First-principles data

Within PBEsol on HSE06 geometries, a pair made of a substitutional beryllium impurity and a substitutional silicon impurity in cubic diamond (C) (charge -1, spin 1/2, about C3v symmetry, nucleus: C with 3 C at 1.52 Å and 1 Si at 1.75 Å, 1.75 Å from the atom with the most spin, mean of 3 alike) is found to have a carbon-13 contact hyperfine coupling of 8.76 MHz, an axial component b of the carbon-13 hyperfine tensor (A∥ = a + 2b) of 2.19 MHz and a N↑ − N↓ in the atom's Voronoi cell of 0.018 electrons. A pair made of a scandium atom occupying a silicon lattice site and a vanadium atom occupying a silicon lattice site in 4H-SiC (4H polytype, charge +1, spin 1/2, on the quasi-cubic site of Si and the quasi-cubic site of Si, about C1 symmetry, nucleus: C with 4 Si at 1.88 to 1.90 Å, 2.81 Å from the atom with the most spin, the higher in isotropic coupling's size of 2 such) was studied in HSE06, where its carbon-13 contact hyperfine coupling equals 15.5 MHz, its axial component b of the carbon-13 hyperfine tensor (A∥ = a + 2b) equals 8.33 MHz, its N↑ − N↓ in the atom's Voronoi cell equals 0.074 electrons, its PAW-sphere s spin population of the atom equals 0.004 electrons and its PAW-sphere p spin population of the atom equals 0.045 electrons. Within PBEsol on HSE06 geometries, C on N's site next to a vacancy of B in BN (space group F-43m) (charge -1, spin 1/2, about Cs symmetry, nucleus: C with 3 B at 1.56 Å, part of the defect, 2.75 Å from the atom with the most spin) is found to have a carbon-13 contact hyperfine coupling of 2.95 MHz, an axial component b of the carbon-13 hyperfine tensor (A∥ = a + 2b) of -3.48 MHz and a N↑ − N↓ in the atom's Voronoi cell of 0.017 electrons.